Calculated properties

Ba₂GaO₆Ru [Fm-3m]
functional: r²SCAN
conduction-band effective mass: 1.60 m0

Al₂O₆Te [P321]
functional: r²SCAN
conduction-band effective mass: 0.48 m0

C₈H₁₄ClN₃O₄ [P-1]
functional: r2SCAN+rVV10
conduction-band effective mass: 8.40 m0

Ac₅LaP₆ [C2/m]
functional: r2SCAN+rVV10
conduction-band effective mass: 0.19 m0